freestanding (-111)-oriented monoclinic Hf0.5Zr0.5O2 (P21/c) thin film with a thickness of 6 cation layers, Hf and Zr in alternate planes, bare, doped with 1 Y for Hf and 1 interstitial H per 44 Å² cell, dopants in the outermost cation layer by r²SCAN+rVV10 (remark: not checked against measurements) -> mean effective coordination number of Y 5.8, mean bond length of Y 2.274 Å, mean Bader charge of Y 2.24 e, shortest distance from Y to H 3.41 Å, mean change in the bond vectors far from the dopants 0.01 Å